Calculated properties

We ran GAM on the (001) surface of Hf2NiGe2 in C2/m (8.5 Å film) and found that its density of states within about 0.2 eV of the Fermi level is 0.978 states/eV per atom.